First-principles data

When Tl2MgV3F12 [C2/m] is calculated with r²SCAN+U, the magnetisation is 0.29 T and the spin polarisation at Fermi level is 100 %. We ran r²SCAN on CsGdBeF6 [P21/m] and found that its magnetisation is 0.60 T. When LaEuGe2O7 [C2] is calculated with r²SCAN, the magnetisation is 0.42 T. We ran r²SCAN on Mn12N5 [P-31m] and found that its magnetisation is 0.012 T and its spin polarisation at Fermi level is 4 %.